According to hybrid DFT (HSE06), ordered CdSe₀.₂S₀.₈ (R3m, No. 160) has a theoretical band gap of 1.71 eV.